DFT results

According to B3LYP-D4/C-PCM, the earliest transition state on the aqueous HO2⁻ oxidation path of the Si-Si bond of the silicon cluster Si(OH)3-SiH(SiH3)2 (3 further explicit waters, etchant at 1 mol/L, multistep oxidation; at this point: Si-O forms) has a Si-Si distance (bond to the leaving group) of 2.340 Å, a magnitude of the imaginary frequency of 102 cm-1, a Si-O distance (forming bond) of 2.402 Å and an angle between the forming bond and the bond to the leaving group of 80 degrees.
According to B3LYP-D4/C-PCM, the second transition state in the aqueous oxidation of the Si-Si bond of SiHF2-SiH3 (a cluster model of silicon) by peracetic acid with HF (3 further explicit waters, etchant at 1 mol/L, its parts already together, multistep oxidation; at this point: Si-O forms, Si-Si breaks, O-O breaks and H transfer) has a Si-Si distance (bond to the leaving group) of 2.427 Å and a magnitude of the imaginary frequency of 441 cm-1.
At the B3LYP-D4/C-PCM level, the intermediate in the aqueous cleavage of the Si-Si bond of Si(OH)-Si at a corner of a ten-atom cage cut from silicon and capped with H, as on a (111) face (a cluster model of silicon) by water (helped by NH3) (3 further explicit waters, etchant at 1 mol/L, direct path with no adduct; at this point: with the bond broken and a new group on the center) shows a Si-Si distance (bond to the leaving group) of 3.206 Å.
At the B3LYP-D4/C-PCM level, the third transition state in the aqueous cleavage of the Si-Si bond of SiH(SiH3)(OH)-SiH3 (a cluster model of silicon) by HF with H3O⁺ (3 further explicit waters, etchant at 1 mol/L, its parts already together, associative path; at this point: Si-Si breaks and 2 H transfers) shows a Si-Si distance (bond to the leaving group) of 2.829 Å and a magnitude of the imaginary frequency of 182 cm-1.
At the B3LYP-D4/C-PCM level, the third transition state in the aqueous cleavage of the Si-Si bond of SiF3-SiH2PH2 (a cluster model of phosphorus-doped silicon) by HF2⁻ (3 further explicit waters, etchant at 1 mol/L, associative path; at this point: Si-Si breaks) shows a Si-Si distance (bond to the leaving group) of 3.546 Å and a magnitude of the imaginary frequency of 50 cm-1.